Computed values

| compound | space group | case | theory | remark | result |
|---|---|---|---|---|---|
| Al2O3(0001) (α phase, clean surface) | - | C atom (bonded to N and 3 C; C-N 1.50 Å, C-C 1.52 to 1.53 Å) of intact adsorbed W(NtBu)2(NMe2)2, adsorbed at a surface density of 0.73 × 10¹⁴ per cm² | r²SCAN ΔSCF on r²SCAN+rVV10 geometries | its lab check passed, but had no case like this | C 1s BE (vs. E_vac of the adsorbate-free surface, one-point calibration to experiment) 291.29 eV |
| interstitial H in amorphous InGaZnO4 of low density (5.24 g/cm³) | - | 168-atom sample no. 5, Fermi level at the conduction band minimum, against ½H2 | DD-PBE0 | a learned potential made the glass; not checked against measurements | E_f at the most stable site (q = +1) -0.41 eV; formation energy E_f at the most favorable site for charge -1, with the -1 state restricted to the hydride -0.02 eV; lowest formation energy over all sites for a hydroxyl next to two trapped electrons at charge -1 -0.62 eV |
| Ruddlesden-Popper Sr3Ti2O7 with 2 Ti replaced by Hf per 2 formula units | - | lowest arrangement found, stress-free, space group Cc, the ideal Ruddlesden-Popper cell's axes a ≤ b | PBEsol on r²SCAN+rVV10 geometries | not checked against measurements | site-averaged aa component of the Hf Born effective charge tensor 5.70 e; average Born dynamical charge of Hf along b 5.70 e; site-averaged BEC of Hf along c 5.59 e; site-averaged aa component of the O Born effective charge tensor -2.78 e; average Born dynamical charge of O along b -2.78 e; site-averaged BEC of O along c -2.73 e |
| O-loss channel forming ReOBr⁻ in DEA to gaseous ReO2Br | - | - | B2GP-PLYP-D3(BJ)//ωB97X-D3(BJ) | not checked against measurements | reaction threshold energy from thermochemistry at 0 K 4.91 eV |
| Si(100)-(2×1), with one F on each dimer atom | - | etch step (*Ge)(*Si)(*SiF)SiF + HF(g) → (*Ge)(*SiF)SiF2 + *SiH (HF breaking the Si-Si back bond; Ge in place of one of the site's Si neighbours), 1.18 nm² cell | r²SCAN+rVV10 | - | bond length d_Si–F in the product for the bond formed in the reaction 1.59 angstrom; bond length d_Si–H in the product for the bond formed in the reaction 1.48 angstrom |
| As dangling bond (backed by one As, one Ga and one In) with added OH near the interface of Al2O3 on As-terminated In0.5Ga0.5As(001) | - | 0.9 Å inside the In0.5Ga0.5As from interface 1, where its top As-terminated (001) surface meets Al2O3 | DFT-HSE06 | one site in one model; the passivant doesn't stay bonded at the defect; the defect moves or rebonds away from this site | net spin magnetic moment in charge state -1 1 Bohr magnetons; largest atomic Hirshfeld spin population, on As, charge state -1 0.55 Bohr magnetons |
| gas-phase reaction CH3C(CH2)OH → CH3C(CH2)O + H | - | - | a collision-limit estimate on r²SCAN-D4//PBE0-D3(BJ) with Lindemann falloff | not checked against measurements | log10(k_max / s⁻¹) at 300 °C in 100 Pa N2, with k_max an upper bound on the rate constant -13.1 |
| TaRhP | Pnma | r²SCAN geometry, b < a < c setting | LAK | - | Sharvin conductance per unit area through the (111) plane 0.470 ×10¹⁵ S/m² |
| aqueous cleavage of the Si-H bond of Si(OSiH3)3-H (a cluster model of silicon's native oxide) by water (helped by HF) | - | 1 M etchant, 3 more waters treated explicitly, associative channel | r²SCAN-D4/SMD//B3LYP-D4 | this method missed its lab check | ΔG(separated reactants → reactant complex) at 25 °C 31.7 kJ/mol; free energy of activation from the separated reactants to the first transition state at 25 °C (Si–O bond formation with 2 hydrogen transfers) 86.2 kJ/mol; free energy of the adduct intermediate relative to the isolated reactants at 25 °C 77.9 kJ/mol; G(TS2) − G(separated reactants) for Si–H cleavage with 2 H transfers at 25 °C 95.0 kJ/mol; product-complex free energy at 25 °C, referenced to the free reactants -61.5 kJ/mol |
| zinc-blende BP | - | antimony replacing boron (Sb(B)), electrically neutral | HSE06 (partly with r²SCAN force constants) + T-matrix and Boltzmann transport | the same calculation in r2SCAN missed its lab check; rough, as its electronic state depends on the k-points | critical defect concentration for a 10% drop in κ_L at 300 K 1.7e+18 cm^-3; critical defect concentration for a 50% drop in κ_L at 300 K 2.5e+19 cm^-3 |
| wurtzite Al0.75Sc0.25N with 8.33% B on the cation sublattice | - | (0001) film, biaxial strain ε = -3%, one Al32Sc12B4N48 quasirandom cell, no domain walls | DFT-r2SCAN | the same calculation in r2SCAN+rVV10 missed its lab check | d33,f (clamped film, out-of-plane) 4.38 pm/V |
| quartz (SiO2) | P3221 | carbon–nitrogen defect pair (C(Si)–N(O)), charge -1, atom: C with 1 N at 1.32 Å and 3 O at 1.45 to 1.49 Å, part of the defect | DFT-r2SCAN | - | ground-state Bader charge of C 2.01 e |
| one H2 molecule on free-standing graphene with a 21.8° tilt boundary of pentagons and heptagons | - | - | transition-state theory on RPBE-D3(0) on r²SCAN+rVV10 geometries | not checked against measurements; rough, by a factor of ten or more; no tunnelling | log10 of the number of permeation-barrier crossings per pore per second from feed gas at 1 bar and 25 °C -123.7; log10 of the number of permeation-barrier crossings per pore per second from feed gas at 1 bar and 400 °C -51.5 |
| single Nb-for-Ni substitution 4.0 Å under the mixed Ni–Si termination of NiSi(111) | - | c > a > b cell setting | rev-vdW-DF2 | - | signed vertical distance of Nb above the clean slab's top atoms -3.74 angstrom; shift of Nb from its lattice site 0.34 angstrom; distance between Nb and the closest Si atom 2.44 angstrom; distance between Nb and the closest Ni atom 2.69 angstrom; QTAIM charge of Nb 0.74 e; maximum displacement of the host atoms 0.33 angstrom |
| B4 ZnO | - | gallium–tin defect pair (Ga(Zn)–Sn(Zn)), q = +1 | DFT-r2SCAN | such values missed their lab check, which had only other elements | Zn 2p binding-energy shift from the defect-free crystal in the initial-state approximation (average of 2 atoms 2.9 Å from the defect center) 0.73 eV; initial-state Zn 2p core-level binding energy shift relative to the pristine crystal for an atom 3.8 Å from the defect center 0.38 eV; Zn 2p binding-energy shift from the defect-free crystal in the initial-state approximation (average of 3 atoms 4.3 Å from the defect center) 0.52 eV; initial-state Zn 2p core-level binding energy shift relative to the pristine crystal for an atom 4.4 Å from the defect center 0.50 eV; Zn 2p binding-energy shift from the defect-free crystal in the initial-state approximation (average of 2 atoms 4.6 Å from the defect center) 0.43 eV |
| O-covered Mo(110) (0.50 ML, threefold sites, 2×1) | - | Al atom (in CH3AlCl; bonded to C and Cl, and to 2 O of the surface) of reacted AlMe2Cl (split into CH3AlCl (on Mo and O) and CH3 (on Mo)), adsorbed at a surface density of 0.89 × 10¹⁴ per cm² | r²SCAN+rVV10 | other products may be lower | Al-C bond distance 1.92 angstrom; Al-Cl bond distance 2.21 angstrom; d_min(Al_ads–O_surf) 1.81 angstrom; longest Al–O bond length to the surface 1.82 angstrom; z coordinate relative to the highest non-hydrogen atom of the slab without adsorbate 1.4 angstrom |
| dissociative attachment process e + ZrOI2 → O⁻ + ZrI2 in the gas phase | - | - | ωB97M-V//ωB97X-D3(BJ) | not checked against measurements | reaction threshold energy from thermochemistry at 0 K 6.10 eV |
| gaseous CoI(CO)2 | - | name: dicarbonyliodocobalt | binary-encounter-Bethe (BEB) theory on Hartree-Fock orbitals with an ωB97M-V threshold | not checked against measurements; its ionization threshold is unsure; Hartree-Fock's electronic state may differ from DFT's | total electron-impact ionization cross section at the peak 12.7 Å²; electron impact energy at maximum σ_ion 76 eV |
| gas-phase reaction TeH(NEt2) → Te + HNEt2 | - | - | CCSD(T)//PBE0-D3(BJ) | not checked against measurements; spin-orbit coupling is treated only roughly | reaction enthalpy at 298 K 51.3 kJ/mol |
| interstitial H in amorphous In-Ga oxide (In:Ga = 2:1) | - | - | DFT-HSE06 | a learned potential made the glass; the activation energy is too high, to judge by measurements | std. dev. over samples of the long-range hopping barrier from the deepest site, charge +1 0.12 eV |
| Ir-on-Ir(111) thermal ALD (Ir(C5H5)(CO)2 → O2 → H2) | - | doses: 10 Pa for 2 s then 100 Pa for 10 s then 100 Pa for 10 s, with 5 s purges | a mean-field microkinetic model on optB88-vdW//rev-vdW-DF2 (worse than guessing on published processes) | this model missed its lab check; the precursor already loosens a ligand as it lands; the model has no sink for the precursor's carbon, so any that stays limits growth; no sign that the precursor is stable; near this end, the outcome rests on a by-product's vapour pressure, which is very unsure | upper bound of the ALD temperature window, 50–400 °C scan 400 °C |
| bare TiN(100) | - | reaction [C4H7O]* + Ru(chd)(CO)3 → [C4H7O]Ru(chd)(CO)2* + CO (Ru(chd)(CO)3 = tricarbonyl(1,3-cyclohexadiene)ruthenium) at a full inhibitor layer of butanal (bound by butanal → C4H7O* + ½ H2; 5.6 per nm²), 1.78 nm² cell, gas at 10 Pa | transition-state theory on r²SCAN+rVV10 | not checked against measurements; from a constrained structure, not a true saddle; its electronic state is in doubt; the final products' energy is unknown; with estimated vibrations | log10 of net reaction events per site per second at 150 °C, disregarding competing reactions -53.5; log10 of net reaction events per site per second at 250 °C, disregarding competing reactions -43.9; log10 of net reaction events per site per second at 350 °C, disregarding competing reactions -37.3 |
| Ti + Ga system (two neutral atoms in free space) | - | in the lowest electronic state located | scalar-relativistic r²SCAN | - | energy spacing of the two most stable electronic configurations identified at an interatomic distance of 1.2 Å 0.56 eV; energy spacing of the two most stable electronic configurations identified at an interatomic distance of 1.3 Å 0.62 eV; energy spacing of the two most stable electronic configurations identified at an interatomic distance of 1.4 Å 0.33 eV; energy spacing of the two most stable electronic configurations identified at an interatomic distance of 1.5 Å 0.02 eV; energy spacing of the two most stable electronic configurations identified at an interatomic distance of 1.6 Å 0.19 eV; energy spacing of the two most stable electronic configurations identified at an interatomic distance of 1.8 Å 0.25 eV |
| BaZn2Sn2 | P4/nmm | r2SCAN-relaxed structure | HSE06 + Boltzmann transport with a constant mean free path | the same calculation in r2SCAN missed its lab check; may not be converged; so anisotropic that a polycrystal's value can lie far from the mean | weak-field ordinary Hall coefficient at 295 K with the magnetic field along the a axis 14.6 ×10⁻¹⁰ m³/C; ordinary weak-field Hall coefficient at 295 K with the field along the c axis (negative for electron-like carriers) 0.262 ×10⁻¹⁰ m³/C; direction-averaged ordinary low-field Hall coefficient R_H at 295 K (negative for electrons) 9.84 ×10⁻¹⁰ m³/C |
| 4H-SiC | - | tellurium–vacancy pair moving on the silicon sublattice, path: the lowest for long-range travel within one plane, charge +1 | DD-r²SCAN | not checked against measurements | diffusion barrier 5.81 eV |
| wurtzite AlN with Zn on 4.17% of the cation sites and V on 2.08% of the cation sites | - | stress-free, one quasi-random Al45Zn2VN48 cell, uniform polarization reversal through the layered hexagonal structure | r²SCAN+rVV10 | - | mean anion displacement relative to the cations 1.179 angstrom; effective charge per anion over the polarization reversal path -2.97 e |
| a single Mo adatom on W(100) | - | - | DFT-PBEsol | the same calculation in r2SCAN+rVV10 missed its lab check on barriers | lowest hopping diffusion barrier 1.863 eV; surface migration energy by the hopping mechanism, second easiest direction 2.452 eV; exchange-mechanism migration barrier of the adatom at the surface 2.071 eV |
| aqueous cleavage of the Si-N bond of SiF2-NH in the ring SiF2NH(SiH2NH)2 (a cluster model of silicon nitride) by HF with H3O⁺ | - | 3 additional explicit water molecules, 1 M preassociated etchant, associative pathway | LC-ωPBE-D3(BJ)/SMD//B3LYP-D4 | this method missed its lab check | ΔG(separated reactants → reactant complex) at 25 °C 28.0 kJ/mol; G_rel of the 1st intermediate (adduct, T = 25 °C, referenced to separated reactants) 10.3 kJ/mol; Gibbs free energy of TS2 (2 H transfers) relative to the separated reactants at 25 °C 22.2 kJ/mol; ΔG of the second intermediate vs. separated reactants (adduct, 25 °C) -14.0 kJ/mol; Gibbs free energy of TS3 (Si-N bond cleavage) relative to the separated reactants at 25 °C 0.1 kJ/mol; product-complex free energy at 25 °C, referenced to the free reactants -81.1 kJ/mol |
| gas-phase dissociative electron attachment e⁻ + AlMe2(dmae) → AlMe2 + dmae⁻ | - | dmae: 2-dimethylaminoethoxo | B2GP-PLYP-D3(BJ)//ωB97X-D3(BJ) | not checked against measurements | reaction threshold energy from thermochemistry at 0 K 4.16 eV |
| the reaction CH3CH2CH3* → CH3CH2CH2* + H* on Al-terminated γ-TiAl(110) | - | - | harmonic transition-state theory on optB88-vdW//rev-vdW-DF2 | the same calculation in rev-vdW-DF2 missed its lab check on barriers | base-10 logarithm of the forward reaction rate constant in s⁻¹ at 200 °C -3.0; base-10 logarithm of the forward reaction rate constant in s⁻¹ at 300 °C -0.4; base-10 logarithm of the forward reaction rate constant in s⁻¹ at 400 °C 1.4; log10 of the reaction probability per gas-surface collision at 300 °C -12.8 |
| Yb-doped tetragonal (P42/nmc) ZrO2 with Yb on 6.25% of cation sites and compensating vacancies on 1.56% of O sites | - | zero pressure, one Zr30Yb2O63 SQS | DFT-PBEsol | not checked against measurements | mean optical dielectric constant 5.51 |
| gaseous ZrH2 | - | name: zirconium dihydride | binary-encounter-Bethe (BEB) theory on Hartree-Fock orbitals with an ωB97M-V threshold | not checked against measurements; Hartree-Fock's electronic state may differ from DFT's | total electron impact ionisation cross-section at 8 eV 0.233 Å²; total electron impact ionisation cross-section at 10 eV 0.755 Å²; total electron impact ionisation cross-section at 12 eV 1.63 Å²; total electron impact ionisation cross-section at 15 eV 3.09 Å²; total electron impact ionisation cross-section at 20 eV 4.78 Å²; total electron impact ionisation cross-section at 30 eV 6.35 Å² |